First-principles data

Task: estimate the MS0 result for Ca3Pd2Au7 in C2/m (remark: doubtful: it includes the strain energy of another functional's geometry).
Answer: energy of formation -0.65 eV/atom

Q: What does r2SCAN give for Si6CSn5 in C2?
A: The energy of formation is 0.28 eV/atom.

Task: estimate the HSE06 result for Nb4ScLu3Si4 in I4mm (remark: doubtful: it includes the strain energy of another functional's geometry).
Answer: energy of formation -0.72 eV/atom

Q: What does r2SCAN+rVV10 give for Al4Ni2HfY in Amm2?
A: The energy of formation is -0.64 eV/atom.

Task: estimate the HSE06 result for Pd3AsSe in C2/m (remark: doubtful: it includes the strain energy of another functional's geometry).
Answer: energy of formation -0.37 eV/atom

Task: estimate the r2SCAN result for GaCd2NO2 in Cmc21.
Answer: energy of formation -1.03 eV/atom

Q: What does PBEsol give for FeTaAs in P-62m?
A: The energy of formation is -0.41 eV/atom.

Task: estimate the HSE06 result for PbZrCu2Au4Te8 in Amm2.
Answer: energy of formation -0.19 eV/atom